Crystal & Symmetry & System & Functional & Remark & Result \\
\hline
La2FeN2 & #139 & double counting: following, bands: r2scan, kelvin: 600 & r²SCAN+DMFT at 600 K, paramagnetic, with an assumed rate for phonons & - & ρ(T = 600 K) calculated within DMFT 136 uOhm cm; DFT+DMFT thermopower S(600 K) 8 μV K⁻¹ \\
LuMnGa & #62 & double counting: fixed, bands: r2scan, kelvin: 600 & r²SCAN+DMFT at 600 K with a fixed double counting, paramagnetic, with an assumed rate for phonons & - & ρ(T = 600 K) calculated within DMFT 231 uOhm cm; paramagnetic DMFT Seebeck coefficient at 600 K -4 μV K⁻¹ \\
Ho3Fe4Ge4 & Immm & - & r²SCAN+DMFT at 600 K with a fixed double counting, paramagnetic, with an assumed rate for phonons & - & ρ(T = 600 K) calculated within DMFT 204 uOhm cm \\
LiMnAu6 & #225 & double counting: fixed, bands: r2scan, kelvin: 600 & r²SCAN+DMFT at 600 K with a fixed double counting, paramagnetic, with an assumed rate for phonons & with mostly assumed scattering & ρ(T = 600 K) calculated within DMFT 49 uOhm cm; DFT+DMFT thermopower S(600 K) 35 μV K⁻¹ \\
ScMnCo4Al2 & #166 & - & r²SCAN+DMFT at 600 K with a fixed double counting, paramagnetic, with an assumed rate for phonons & - & ρ(T = 600 K) calculated within DMFT 216 uOhm cm; paramagnetic DMFT Seebeck coefficient at 600 K -16 μV K⁻¹ \\
MnGa2Al2 & Pn-3m & double counting: fixed, bands: r2scan, kelvin: 600 & r²SCAN+DMFT at 600 K with a fixed double counting, paramagnetic, with an assumed rate for phonons & with mostly assumed scattering & ρ(T = 600 K) calculated within DMFT 80 uOhm cm \\
Co2MnSn & #225 & double counting: fixed, bands: r2scan, kelvin: 600 & r²SCAN+DMFT at 600 K with a fixed double counting, paramagnetic, with an assumed rate for phonons & - & ρ(T = 600 K) calculated within DMFT 176 uOhm cm \\
Co8Pt & #139 & - & r²SCAN+DMFT at 600 K with a fixed double counting, paramagnetic, with an assumed rate for phonons & with mostly assumed scattering & ρ(T = 600 K) calculated within DMFT 22 uOhm cm \\